r2SCAN with semicore states predicts that a Ga atom (bonded to 5 O at 1.88 to 2.02 Å) in amorphous phase of InGaZnO4 (270 K/ps quench) (sample 4, generated by quenching, no defect introduced) (remark: such values missed their lab check; a learned potential made the glass) has a quadrupole coupling C_Q of ⁷¹Ga of -18.3 MHz.